Computed values

HSE06 on r2SCAN geometries gives Ti-doped Zn2SnO4 (P4122), 25% Ti_Sn, 3.1×10²¹ cm⁻³ (periodic dopants in charge state q = 0, undoped lattice parameters from r2SCAN, w/o SOC) (remark: not checked against measurements) a doped-to-undoped conduction band velocity ratio at the filling level for one electron per dopant, corrected for supercell band folding of 0.83, a conduction-band unfolding weight at the nominal Fermi energy for one electron per impurity of 66 %, a Ti character of the conduction band at the Fermi level corresponding to one electron per dopant of 19 % and a fraction of the conduction band on the replaced host atom prior to doping, at the filling level for one electron per dopant of 6.1 %.